1. clean (110) facet of W, reaction SiMe3(NEt2) → SiMe3* + NEt2* (SiMe3(NEt2) = (diethylamino)trimethylsilane), 1.13 nm² cell: r2SCAN+rVV10 Si-N distance at the transition state (a bond that the reaction breaks) 2.03 Å, lower bound on the transition state's imaginary frequency 83 cm-1